First-principles data

| formula | space group | method | remark | alloy formation enthalpy from the P4/mmm parent compounds PbSnS2 and PbSnTe2 [meV atom⁻¹] |
|---|---|---|---|---|
| PbSnTeS | Pmmm | LDA (VWN) | doubtful: it includes the strain energy of another functional's geometry | 86.24 |
| Pb2 S3 Sn2 Te1 | P4/mmm | r2SCAN | doubtful: the cell and its end members may not have kept one structure | 85.14 |